Simulation summary

hybrid DFT (HSE06) run on monoclinic Mo2Ge3 (space group No. 12), neutral Ge monovacancy (site 3 of 3), Mo-rich environment, 30 atoms per supercell (remark: doubtful: it includes the strain energy of another functional's geometry) finished: defect formation enthalpy ΔHf = 2.75 eV
DFT (PBEsol) run on (010)-oriented orthorhombic Fe5Ir surface (space group No. 65), d_slab = 8.6 Å (remark: doubtful) finished: spin polarization ratio near the Fermi energy = -22.00 %
DFT (PBEsol) run on orthorhombic V2CrPd (space group No. 40) finished: net magnetization = 0.15 μB per atom
DFT (PBEsol) run on (10-10)-oriented rhombohedral Sc2GeSe surface (space group No. 166), d_slab = 4.4 Å finished: workfunction = 3.65 eV